First-principles data

formula	symmetry	system	functional	remark	result
4H-SiC	-	magnesium–vacancy complex (MgSi–VSi), both on k sites of Si, spin moment 0 μB in charge state 0 and 1 μB in charge state -1, metastable in charge state -1	DD-r²SCAN	the same atoms are lower as another defect; the spin is unsure; may be a broken-symmetry spin state	generalized coordinate change ΔQ, charge states 0/-1 0.90 amu^½ Å; largest single-atom relaxation between charge states 0 and -1 0.11 Å
hexagonal La2O3	-	antimony-for-lanthanum substitution (SbLa), net magnetization 1 μB (q = -1), 0 μB (q = -2), metastable geometry for q = -2	r²SCAN	one charge is never the lowest (negative U)	generalized coordinate change ΔQ, charge states -1/-2 3.90 amu^½ Å; largest single-atom relaxation between charge states -1 and -2 0.30 Å
AlN	-	aluminum–nitrogen divacancy (VAl–VN), net magnetization 1 μB (q = +3), 0 μB (q = +2), metastable geometry for q = +2	HISS	the spin is unsure; may be a broken-symmetry spin state	generalized coordinate change ΔQ, charge states +3/+2 1.36 amu^½ Å; largest single-atom relaxation between charge states +3 and +2 0.16 Å
interstitial H near the interface of SiO2 on relaxed Si0.25Ge0.75(001)	-	8.6 Å into the Si0.25Ge0.75 from interface 1, bonded to 1 Ge + 1 Si at charge +1, bonded to 1 Si at charge -1	HSE06	one site in one model; this method missed its lab check; includes rebonding	offset ΔQ of the potential energy minima in the configuration coordinate diagram, +1/-1 7.9 amu^½ Å
hafnon (HfSiO4)	-	silicon on the hafnium site (SiHf), M_tot = 2 μ_B at q = +2, M_tot = 1 μ_B at q = +1	HSE06	the same atoms are lower as another defect	generalized coordinate change ΔQ, charge states +2/+1 2.57 amu^½ Å; largest single-atom relaxation between charge states +2 and +1 0.16 Å
HfZrO4	Pc	Y on Zr's site next to a vacancy of O, on the O site with 1 Hf + 2 Zr neighbours at a mean 2.11 Å, net spin 1 μB at charge -2 and 0 μB at charge -3	r²SCAN	one charge is never the lowest (negative U); the pair isn't bound at some charges	generalized coordinate change ΔQ, charge states -2/-3 3.92 amu^½ Å; largest single-atom relaxation between charge states -2 and -3 0.35 Å
cubic Y2O3	Ia-3	vacancy on the yttrium sublattice (VY), Y sublattice position coordinated by 6 O atoms, mean separation 2.28 Å, total spin magnetization 0 μB (charge state -1), 1 μB (charge state -2), metastable state of the -2 defect	DD-r²SCAN	one charge is never the lowest (negative U)	generalized coordinate change ΔQ, charge states -1/-2 6.59 amu^½ Å; largest single-atom relaxation between charge states -1 and -2 1.01 Å
low quartz (SiO2)	-	aluminum–vacancy complex (AlSi–VO), net magnetization 0 μB (q = +1), 1 μB (q = 0), metastable geometry for q = 0	DD-r²SCAN	one charge is never the lowest (negative U)	generalized coordinate change ΔQ, charge states +1/0 4.13 amu^½ Å; largest single-atom relaxation between charge states +1 and 0 0.64 Å
Si	-	zinc–chromium complex (Zn_Si–Cr_i), M_tot = 3 μ_B at q = +1, M_tot = 4 μ_B at q = 0	r²SCAN	-	generalized coordinate change ΔQ, charge states +1/0 1.12 amu^½ Å; largest single-atom relaxation between charge states +1 and 0 0.07 Å
interstitial F near the interface of amorphous Al2O3 on amorphous InGaZnO4	-	0.2 Å into the amorphous Al2O3 from interface 1, bonded to 2 Al at charge +1, bonded to 3 Al at charge -1	HSE06	one site in one model; a metastable level; includes a wider rearrangement of the stack; involves a charge at which the stack's own anions bond to each other; the defect moves or rebonds away from this site; this method missed its lab check; includes rebonding	offset ΔQ of the potential energy minima in the configuration coordinate diagram, +1/0 20.7 amu^½ Å
bixbyite In2O3	-	tin–vacancy complex (SnIn–VIn), first In site 6-coordinate by O, mean 2.18 Å, second In site 6-coordinate by O, mean 2.19 Å, spin-only moments 1 μB (charge -1) and 0 μB (charge -2), charge -2 in a higher-lying local minimum	r²SCAN	one charge is never the lowest (negative U)	generalized coordinate change ΔQ, charge states -1/-2 1.80 amu^½ Å; largest single-atom relaxation between charge states -1 and -2 0.09 Å
an O vacancy near the interface of Al2SiO5 on GaN(0001)	-	4.8 Å into the amorphous Al2SiO5 from interface 2, the N face, (000-1), of GaN against Al2SiO5, at a site bonded to 3 Al	HSE06	one site in one model; one charge is only metastable; the glass itself may hold the carrier; includes a wider rearrangement of the stack; not converged with the cell's size; a lower structure may be missing; this method missed its lab check; includes rebonding	offset ΔQ of the potential energy minima in the configuration coordinate diagram, +2/0 19.2 amu^½ Å